B3LYP gives Pb$_{4}$S$_{2}$SeTe (R3m) (at a (0001) biaxial strain of -2%) a theoretical largest energy gap near the Fermi level of 1.147 eV and a theoretical energy gap between occupied and unoccupied states of 1.147 eV. As measured, AgO4I (I41/a) has a band gap of 1.69 eV (direct). PBE0 gives AgO$_{4}$I (I$\bar{4}$2m) (remark: doubtful) a theoretical largest energy gap near the Fermi level of 2.445 eV. HSE06 gives a neutral vacancy on the titanium sublattice in Ti$_{2}$PbBaO$_{6}$ (Imm2) (30-atom supercell) a theoretical largest energy gap near the Fermi level of 1.555 eV and a theoretical energy gap between occupied and unoccupied states of 1.536 eV. Experiment gives undoped ZnF2 (P42/mnm) a band gap of 7.0 eV. PBE predicts that a neutral vacancy on the zinc sublattice in ZnF$_{2}$ (Pbcn) (24-atom supercell) has a theoretical largest energy gap near the Fermi level of 4.090 eV and a theoretical energy gap between occupied and unoccupied states of 0.000 eV. HSE06@PBE gives a neutral Se-on-S antisite (next to 3 Zr) in ZrSnS2Se2 (P3m1) (24-atom cell) a theoretical largest energy gap near the Fermi level of 1.117 eV and a theoretical energy gap between occupied and unoccupied states of 1.117 eV. rVV10 gives MoSeTe (P-6m2) a theoretical largest energy gap near the Fermi level of 0.476 eV and a theoretical energy gap between occupied and unoccupied states of 0.476 eV. AM05 gives phenacite-type Ge$_{3}$N$_{4}$ a theoretical largest energy gap near the Fermi level of 2.089 eV and a theoretical energy gap between occupied and unoccupied states of 2.089 eV. In the lab, undoped GaN (P63mc) shows a band gap of 3.39 eV (300 K). PBE+D3(BJ) gives silicon replacing gallium in GaN (with 25% silicon) a theoretical largest energy gap near the Fermi level of 1.804 eV and a theoretical energy gap between occupied and unoccupied states of 0.000 eV.